Calculated properties

- baddeleyite-type hafnium dioxide, point defect Rh_i, charge +3, atom: Rh with 6 O at 2.01 to 2.16 Å and 2 Hf at 2.59 Å, part of the defect: HSE06 ΔSCF on r2SCAN geometries (remark: such values missed their lab check, which had only other elements) Rh 3d core-level binding energy shift relative to substitutional Rh on the Hf site in charge state -1 1.80 eV
- zinc-blende SiGe in F-43m, Rh on Si's site, an ordered alloy, charge +1, atom: Rh with 4 Ge at 2.39 Å, part of the defect: r2SCAN ΔSCF (remark: such values missed their lab check, which had only other elements; the reference defect: metastable, as the same atoms form a lower defect; one k-point can split like atoms by about 0.3 eV; less sure, as charge may have moved towards the hole) Rh 3d core-level binding energy shift relative to substitutional Rh on the Si site in charge state -1 0.92 eV, final-state component of the Rh 3d CLS (vs. Rh_Si with q = -1) -0.14 eV